| Crystal | System | Theory | Remark | Log10 of the rate constant of crossing the barrier in s⁻¹ (100 °C) | Log10 of the rate constant of crossing the barrier in s⁻¹ (200 °C) | Log10 of the rate constant of crossing the barrier in s⁻¹ (300 °C) | Log10 of the rate constant of crossing the barrier in s⁻¹ (400 °C) |
|---|---|---|---|---|---|---|---|
| hydroxylated β-Ga2O3(010), with 5.8 terminal OH and 5.8 bridging OH per nm² | reaction O-H* + O-GaEt2* → (O)2GaEt* + C2H6 (later ligand exchange; following O-H* + GaEt3 → O-GaEt2* + C2H6; the grafted Ga is bonded to one O and one OH of the surface), 1.37 nm² cell | transition-state theory on ωB97M-V//r²SCAN+rVV10 | r2SCAN+rVV10 missed its lab check on barriers | 3.4 | 5.4 | 6.8 | 7.8 |